Computed values

Compound & Space group & Case & Theory & 4ph share of heat-carrying phonon scattering at room temperature in HSE06 [%] & Thermal-conductivity-weighted median phonon mean free path at room temperature from HSE06 BTE calculations [nm] \\
\hline
Cu₂CdPtO₄ & #65 & temperature: 300 & HSE06 hybrid DFT & 12 & 64.2 \\
AlGe & #61 & temperature: 300 & HSE06 hybrid DFT & 7 & 115.7 \\
Cu₅ZnPt₂O₈ & #71 & temperature: 300 & HSE06 hybrid DFT & 15 & 73.2 \\